Calculated properties

According to r²SCAN+rVV10, potassium strontium cerium telluride (K2SrCeTe4) in No. 10 has a valence-band separation E_v1 − E_v2 of 0.00 eV. At the r²SCAN+rVV10 level, C7H4N2O2S2 in No. 14 shows a valence-band separation E_v1 − E_v2 of 0.00 eV. According to r²SCAN+rVV10, Tl2CeAg2Te4 in C2/m has a valence-band separation E_v1 − E_v2 of 0.20 eV. At the DFT (r2SCAN) level, Rb2POF5 in No. 107 shows a valence-band separation E_v1 − E_v2 of 0.00 eV. At the DFT (r2SCAN) level, B2 CsF shows a valence-band separation E_v1 − E_v2 of 0.00 eV. At the DFT (r2SCAN) level, CuGe2P3 in No. 9 shows a valence-band separation E_v1 − E_v2 of 0.18 eV. At the DFT (r2SCAN) level, rubidium protactinium uranium nitride (Rb3Pa3UN8) in No. 166 shows a valence-band separation E_v1 − E_v2 of 0.00 eV. At the r²SCAN+rVV10 level, C14H12S6 in No. 15 shows a valence-band separation E_v1 − E_v2 of 0.00 eV.